BiMn2SbO6 (Cm) was studied in GGA-PBE, where its ΔE$_{f}$ equals -1.43 eV per atom. TiSi (Cmmm) (+0.5% (010) biaxial strain) was studied in MACE-MPA-0 (machine-learned potential), where its total energy per atom referenced to zero strain equals 0.300 meV/atom and its average in-plane normal stress (+ tensile, − compressive) equals 0.627 GPa. Within GGA-PBE, BiCl$_{3}$ (P6$_{3}$/m) is found to have a computed E$_{g}$ (direct) of 3.197 eV. Within Tersoff (force field), Si3Ge5 (P-43m) (-0.5% biaxial strain in the (001) plane) is found to have a cell volume per atom of 21.5 Å³ per atom.